DFT results

## cubic Pb3MnTe4 [Pm-3m]
r2SCAN+rVV10 results
cell volume per atom: 32.3 Å3/atom

## cubic red copper oxide (Cu2O) [Pn-3m], temperature: 300
Boltzmann equation in PET-MAD, on a structure that the potential relaxed and DFT didn't results
average lattice thermal conductivity at 300 K from the Boltzmann transport equation with a machine-learned potential: 4.17 W/(m·K)
phonon thermal conductivity in the direction of highest conductivity at 300 K from Boltzmann transport calculations with an ML potential: 4.17 W/(m·K)
smallest eigenvalue of κ_lat (ML potential, phonon BTE, T = 300 K): 4.17 W/(m·K)
highest-to-lowest directional ratio of lattice thermal conductivity κl at 300 K obtained by solving the BTE with a machine learning potential (MLP): 1.00
isotropic average of κl at 300 K in the absence of isotopic disorder (MLFF-based Boltzmann transport calculation): 4.23 W/(m·K)
average fractional linewidth Γ/ω at T = 300 K from the phonon BTE with an ML potential: 3.96 %
measured: thermal conductivity 5.58 W/(m K) (cuprite, 299 K)

## tetragonal HfTa4C4 [I4/m]
r2SCAN meta-GGA results
shear modulus G: 159 GPa
Young's modulus of elasticity: 396 GPa

## monoclinic Pt2VO6 [C2/m]
r2SCAN+U results
ΔHf: -1.29 eV/atom

## orthorhombic vanadium(II) oxide (VO) [Pmmn], temperature: 300
Boltzmann equation in the hybrid HSE06 results
remark: without scattering by spins
HSE06 lattice thermal conductivity κ_lat at 300 K, averaged over x, y and z: 54.8 W/(m·K)
HSE06-BTE phonon thermal conductivity at 300 K, minimised over all directions: 46.31 W/(m·K)
κph anisotropy ratio (max/min, 300 K, HSE06-BTE): 1.40

## monoclinic Mn3FeRh6 [Cm]
r2SCAN meta-GGA results
density: 10.09 g cm⁻³
E_compound − E_competing phases: 81 meV atom⁻¹
E_coh: 4.94 eV/atom
electronic density of states at the Fermi level N(EF): 0.80 per eV per atom

## tetragonal GaSn2Ge2 [I41/amd]
r2SCAN+rVV10 results
density: 5.53 g cm⁻³
E_compound − E_competing phases: 79 meV atom⁻¹
E_coh: 3.54 eV/atom
electronic density of states at the Fermi level N(EF): 0.35 per eV per atom

## rhombohedral LuAuO2 [R-3m], temperature: 300, mass of: Au, mass: 63.5
Boltzmann equation in r2SCAN, with Au's mass set to 63.5 results
Tr(κph)/3 at T = 300 K from the phonon Boltzmann equation at the r2SCAN level, with one atomic species assigned a different mass: 10.60 W/(m·K)
largest eigenvalue of κ_lat (r2SCAN, phonon BTE, T = 300 K, one element's mass altered): 10.94 W/(m·K)
minimum over directions of the lattice thermal conductivity κl at 300 K from r2SCAN Boltzmann transport with mass substitution on one element: 10.43 W/(m·K)
κ_lat anisotropy ratio (max/min) at 300 K from the r2SCAN phonon BTE with mass substitution on a single element: 1.05
mean phonon thermal conductivity of the isotopically pure crystal at 300 K from the Boltzmann transport equation in r2SCAN, with the mass of one element altered: 10.60 W/(m·K)
average frequency-normalised phonon broadening at 300 K from Boltzmann transport in r2SCAN with a modified mass for one element: 4.25 %

## sulvanite-type copper tantalum telluride, temperature: 900, bands: hse06, carriers: electrons, doping: 19
AMSET without the carriers' screening of phonons (r2SCAN's bands fitted to HSE06's, with spin-orbit coupling) results
Seebeck coefficient calculated with AMSET at 900 K and an electron concentration of 10¹⁹ cm⁻³: -544 μV K⁻¹
(S²σ)_max (n-type, T = 900 K, AMSET): 41.2 μW/(cm K²)
n-type PF_max at 900 K (AMSET, best axis): 41.2 μW/(cm K²)
n-type power factor anisotropy at 900 K (AMSET, best-axis peak over worst-axis value at the same doping): 1.0
zT_max (n-type, 900 K, assumed κ_lat): 2.13

## tetragonal Mo2Si3 [I4/mmm]
DFT (PBEsol) results
density: 6.80 g cm⁻³
E_compound − E_competing phases: 172 meV atom⁻¹
electronic density of states at the Fermi level N(EF): 0.70 per eV per atom

## trigonal HfW24O50 [P3], temperature: 300, grain: 50
Boltzmann equation in PET-MAD, on a structure that the potential relaxed and DFT didn't results
proportion of lattice thermal conductivity due to interband phonon tunnelling at 300 K (Boltzmann transport, machine-learned interatomic potential): 5.55 %
fraction of the scattering of heat-carrying phonons arising from four-phonon (4ph) processes at 300 K in a Boltzmann transport calculation with a machine learning interatomic potential (MLIP): 1.5 %
thermal-conductivity-weighted median phonon mean free path at 300 K from the BTE with a machine-learning interatomic potential: 222.8 nm
a-axis lattice thermal conductivity at 300 K (BTE, machine-learned potential): 13.00 W/(m·K)
lattice thermal conductivity κb at 300 K from BTE calculations with an ML potential: 13.00 W/(m·K)
κL,c(300 K) from MLIP + phonon BTE: 17.16 W/(m·K)

## trigonal Ag2AuSn5P6 [P-3m1]
r2SCAN meta-GGA results
phonon MFP at 50% of cumulative κL at 300 K from the Boltzmann transport equation with r2SCAN: 11.9 nm
four-phonon contribution to the total scattering rate of heat-carrying phonons at 300 K (BTE, r2SCAN): 12.6 %

## orthorhombic DySBr [Pmmn]
r2SCAN+rVV10 with independent particles and HSE06's gap results
νd: 18.2
spread of the absorption onset energy E_onset between polarisations: 0.18 eV
IPA optical dielectric constant: 4.50
photovoltaic efficiency limit for an absorber thickness of 500 nm: 0.0 %
optical absorption coefficient α at 589 nm: 0.00 per μm

## LiMg11HgAu5Al6O24 [P-1]
r2SCAN+rVV10 results
cell volume per atom: 10.2 Å3/atom

## (102)-oriented tetragonal BaMgBiH surface [P4/nmm]
r2SCAN meta-GGA results
specific surface energy: 0.43 J/m^2

## monoclinic Y2AsN3 [Cm]
r2SCAN meta-GGA results
density: 5.69 g cm⁻³
E_compound − E_competing phases: 204 meV atom⁻¹
E_coh: 5.35 eV/atom